| Crystal | Case | Theory | Remark | Gallium-71 quadrupolar coupling C_Q [MHz] |
|---|---|---|---|---|
| non-crystalline InGaZnO₄ | Ga atom (bonded to 4 O; 3.60 Å from the defect) at interstitial H (charge +1; as a hydroxyl; nearest metals Zn at 2.2 Å, In at 2.5 Å, In at 2.6 Å, Ga at 2.6 Å and In at 2.7 Å) | LAK on r2SCAN geometries | such values missed their lab check; a learned potential made the glass | -8.5 |